Calculated properties

Mn(0001) surface (space group P6₃/mmc, #194), 15.9 Å film; vdW-DF3-opt1; density of states within about 0.2 eV of the Fermi level 1.244 states/eV per atom
B2 HfRu (space group Pm-3m, #221); r2SCAN meta-GGA; density of states within about 0.2 eV of the Fermi level 0.182 states/eV per atom; mean Fermi velocity 7.856 10⁵ m/s
Ru₆Pt (space group R-3m, #166); DFT (PBEsol); density of states within about 0.2 eV of the Fermi level 1.088 states/eV per atom; shear modulus (Hill average) 191.1 GPa; Young's modulus (Hill average) 481.0 GPa; elastic constant C11 631.6 GPa; elastic constant C12 210.6 GPa; elastic constant C13 165.5 GPa
Co₂AlSi, (110)-oriented film, about 8 Å thick (on the ordered crystal's own axes); HSE06 hybrid DFT (remark: doubtful: a missing or small moment may come from starting with too little spin, or none); density of states within about 0.2 eV of the Fermi level 0.366 states/eV per atom
SrAg₂GeSi(100) surface (space group I4mm, #107), 4.4 Å film; rev-vdW-DF2; density of states within about 0.2 eV of the Fermi level 0.604 states/eV per atom
ScNbRuRh(110) surface (space group F-43m, #216), 8.9 Å film; r2SCAN meta-GGA; density of states within about 0.2 eV of the Fermi level 0.585 states/eV per atom
HfTi2C2N (space group P3m1), (11-20) surface, 4.7 Å film; r2SCAN meta-GGA; density of states within about 0.2 eV of the Fermi level 0.419 states/eV per atom
Hf2S (space group P-3m1), (11-20) surface, 5.1 Å film; HISS+SOC; density of states within about 0.2 eV of the Fermi level 0.699 states/eV per atom
Ti₂Ni₂Al(100) surface (space group P4/mbm, #127), 10.1 Å film; HSE06 hybrid DFT; density of states within about 0.2 eV of the Fermi level 0.606 states/eV per atom
ScRuNiZn(110) surface (space group F-43m, #216), 6.4 Å film; HSE06 hybrid DFT; density of states within about 0.2 eV of the Fermi level 0.551 states/eV per atom
YScSi(100) surface (space group I4/mmm, #139), 8.3 Å film; MS1; density of states within about 0.2 eV of the Fermi level 1.245 states/eV per atom
Pd₅Au₇, (100)-oriented film, about 13 Å thick ({10-12} on the underlying hexagonal axes); DFT (PBEsol); density of states within about 0.2 eV of the Fermi level 0.603 states/eV per atom
YRh₂Zn₂ (space group P4/mbm, #127); r2SCAN+D3(BJ)-ATM; density of states within about 0.2 eV of the Fermi level 0.291 states/eV per atom
RhPd₄ (space group R-3m, #166); GAM; density of states within about 0.2 eV of the Fermi level 2.096 states/eV per atom
Ti2NbCN2 (space group I4mm), (100) surface, 9.1 Å film; HSE06 hybrid DFT; density of states within about 0.2 eV of the Fermi level 0.305 states/eV per atom
Co₃Al₄(0001) surface (space group R-3m, #166), 19.2 Å film; HSE03; density of states within about 0.2 eV of the Fermi level 0.558 states/eV per atom